Simulation summary

Al1 N1 Zr3 [Cmcm, No. 63] by rev-vdW-DF2 -> E_form -1.1 eV/atom